{"formula": "Mo₃Si (trimolybdenum silicide)", "sg": "Pm3̄n", "case": "point defect Zr_Mo", "xc": "r2SCAN", "remark": "not checked against measurements", "defect formation energy of dissolved Zr, chemical potentials fixed by bulk Zr and bulk Mo [eV]": -0.07}
{"formula": "second intermediate of Si–N bond scission in SiF₃–NHSi(NH₂)₃ (silicon nitride cluster model) by HF plus H₃O⁺ in aqueous solution", "case": "3 further explicit waters, etchant at 1 mol/L, its parts already together, associative path; at this point: adduct", "xc": "ωB97M-V/SMD//B3LYP-D4", "Si–N(leaving group) Wiberg bond index": 0.47, "charge of the central Si in Knizia's intrinsic atomic orbital scheme [e]": 2.07, "intrinsic atomic orbital (IAO) charge of the departing nitrogen [e]": -0.98}
{"formula": "Ge-doped orthorhombic Pbcn Hf₀.₇₅Zr₀.₂₅O₂ with 3.12% of cation sites doped", "case": "fully relaxed, single Hf₂₃Zr₈GeO₆₄ SQS", "xc": "r2SCAN", "remark": "not checked against measurements", "pseudocubic short-axis length [Å]": 4.913, "intermediate-length cell edge in the pseudocubic setting [Å]": 5.208, "longest pseudocubic axis [Å]": 5.716}
{"formula": "wz-ZnO:Li,Al with 8.33% Li and 8.33% Al as percentages of all cation sites", "case": "zero stress, one Zn₄₀Li₄Al₄O₄₈ SQS supercell, best unconstrained minimum-energy path found for switching 48 f.u.", "xc": "HSE06 on r2SCAN+rVV10 geometries", "remark": "not checked against measurements", "activation barrier for ferroelectric switching [meV per formula unit]": 38.2}
{"formula": "Y solute at the Σ13 (320)/[001] symmetrical tilt grain boundary of fcc Cu", "case": "substitutional at the most compressed Cu site, one solute per 0.69 nm²", "xc": "r2SCAN", "remark": "this method missed its lab check", "segregation energy relative to a substitutional site in bulk Cu (negative = favorable segregation) [eV]": -0.34}
{"formula": "thermal ALD, film: Mo₅Si₃, starting surface: Mo₅Si₃(110), Si-terminated, pulse sequence: MoI₄, SiH₃N(CH₃)₂", "case": "doses: 10 Pa for 2 s then 100 Pa for 10 s, with 5 s purges", "xc": "a mean-field microkinetic model on optB88-vdW//rev-vdW-DF2 (worse than guessing on published processes)", "remark": "this model missed its lab check; growth from the precursor alone may be false; some by-products' volatility is assumed; no growth of Mo5Si3, with solid SiC favoured; that may be false, as this functional puts deposition too far uphill", "net growth per cycle (GPC) of Mo at 200 °C [atoms/nm²]": 0.00, "net growth per cycle (GPC) of Si at 200 °C [atoms/nm²]": 0.00}
{"formula": "amorphous HfO₂, OH-terminated at 6.7 per nm²", "case": "recoil ejection of Hf from the surface, kick along the outward normal to the Hf atom, which has 7 Hf-O bonds to the surface and lies 4.27 Å below the highest atom, 1.19 nm² cell at 0 K, one trajectory after a recoil of 27.55 eV, the departing fragment being the kicked atoms with any ligands that hung on them, less any that have broken away", "xc": "r2SCAN molecular dynamics", "remark": "a learned potential made the glass", "sum of the atomic-sphere magnetic moments of the departing fragment at 10.3 fs [Bohr magnetons]": 0.00, "sum of the atomic-sphere magnetic moments of the departing fragment at 19.3 fs [Bohr magnetons]": 0.00, "sum of the atomic-sphere magnetic moments of the departing fragment at 29.8 fs [Bohr magnetons]": 0.00, "sum of the atomic-sphere magnetic moments of the departing fragment at 40.3 fs [Bohr magnetons]": 0.00, "sum of the atomic-sphere magnetic moments of the departing fragment at 52.3 fs [Bohr magnetons]": 0.00, "sum of the atomic-sphere magnetic moments of the departing fragment at 65.8 fs [Bohr magnetons]": 0.00}
{"formula": "bixbyite diindium trioxide", "case": "point defect Fᵢ, N↑ − N↓ equivalent to 1 μB at q = 0 and 0 μB at q = -1", "xc": "HISS + one-dimensional multiphonon theory with HSE06 coupling", "remark": "one vibration describes it poorly; the host also self-traps holes; from an extrapolated curve; near or past the s-wave limit, so it only shows fast capture; such values missed their lab check badly, and real capture can be far faster", "σ_p (direct multiphonon, 300 K, q = -1) [cm²]": 3.6e-13}
{"formula": "Cl substituting for Co at the coincidence interface of Si-terminated CoSi2(111) with Si-terminated 3C-SiC(111)", "case": "one solute atom per 1.10 nm², matched at 9:13 surface cells, rotated by 13.9°, SiC strained by 1.5% and 1.5%", "xc": "r2SCAN", "remark": "not checked against measurements; an idealized interface, with no sites tried inside the SiC; a lower, rearranged form isn't counted", "solute segregation energy to the energetically preferred site from a substitutional site in bulk CoSi₂ (negative if bound) [eV]": -0.68}
{"formula": "TiO₂(001) (anatase, hydroxylated, terminal OH at 4.7 nm⁻²)", "case": "N atom (in C12H30N3Ti; bonded to 2 C and Ti; one of 3 alike) of the adsorbed product of the step O-H* + Ti(NEt2)4 → O-Ti(NEt2)3* + HNEt2, adsorption density 0.78 nm⁻²", "xc": "HSE06 ΔSCF on r2SCAN+rVV10 geometries", "remark": "not checked against measurements; the real surface's full reconstruction is left out; the product may have lower forms", "core-level N 1s binding-energy shift (relative to N bonded to 2 C and Ti in gaseous Ti(NEt2)4) [eV]": 0.18}
{"formula": "clean Pt(111) surface", "case": "surface Pt atom (bonded to 9 Pt, and to N of the adsorbate; 0.2 Å above the adsorbate-free surface's top heavy atom; one of 2 alike) beside intact adsorbed Hf(NMe2)4, adsorption density 0.94 nm⁻²", "xc": "r2SCAN on r2SCAN+rVV10 geometries", "Bader effective charge of platinum in the ground state [e]": 0.14, "final-state Bader charge of Pt, including the core-hole charge [e]": 0.16}
{"formula": "reaction Ru(EtCp)2* → Ru(cyclo[C(CHCH3)CHCHCHCH])(EtCp)* + H* on Al-terminated RuAl(100) precovered with 13.6 H per nm²", "case": "A = 1.61 nm²", "xc": "RPBE//rev-vdW-DF2", "forward barrier E_a,fwd, referenced to the adsorbed reactant [eV]": 1.33}
{"formula": "3C-gallium monophosphide", "case": "V_Ga–Si_Ga complex, charge 0, spin 1, about Cs symmetry, nucleus: P with 3 Ga at 2.33 to 2.35 Å, 3.59 Å from the atom with the most spin", "xc": "HSE06", "remark": "the isotropic part lacks core polarization", "³¹P Fermi contact hyperfine constant [MHz]": 178, "³¹P dipolar HFC A_dip (A∥ = A_iso + 2A_dip) [MHz]": 23.7}
{"formula": "a-In-Zn-O (cation ratio In:Zn = 1:1)", "case": "O atom (bonded to 3 In; 3.71 Å from the defect) at interstitial H (charge -1; as a hydroxyl; nearest metals Zn at 2.6 Å, Zn at 2.6 Å, In at 2.7 Å, In at 2.7 Å and Zn at 3.0 Å)", "xc": "HSE06 on r2SCAN geometries", "remark": "such values missed their lab check; a learned potential made the glass; it may ionize in a larger cell; metals trap two of the electrons, and in HSE06 such forms are almost never as stable as charge +1; includes a lasting rearrangement of the glass", "oxygen-17 quadrupolar coupling C_Q [MHz]": 4.99}
{"formula": "a-Ga-Zn-O (cation ratio Ga:Zn = 5:1)", "case": "Ga atom (bonded to 4 O and 1 H; to 4 O without the defect; 1.81 Å from the defect) at interstitial H (charge -1; as H on metal; nearest metals Ga at 1.7 Å, Ga at 1.8 Å, Ga at 2.8 Å, Ga at 3.0 Å and Ga at 3.6 Å)", "xc": "HSE06 on r2SCAN geometries", "remark": "such values missed their lab check; a learned potential made the glass; usually not the lowest form at this charge; includes a lasting rearrangement of the glass; the sign means little, as η is near 1", "⁷¹Ga QCC (C_Q) [MHz]": 15.6}
{"formula": "β-Si3N4(0001) with 6.0 NH2 and 6.0 NH per nm²", "case": "band of the Si-N stretch of NH2 bonded to Hf and Si (4 modes per cell) at the reacting site after the step N-H* + HfCl4 → N-HfCl3* + HCl, 1.5 nm² cell", "xc": "PBEsol", "remark": "not checked against measurements; the product may have lower forms", "infrared intensity I_⊥ (per cell, field perpendicular to the surface plane) [km/mol]": 150}